Calculated properties

SevenNet-0 (machine-learned potential) gives KAlHf2O6 (P4/mmm) an average volume per atom of 13 Å^3/atom.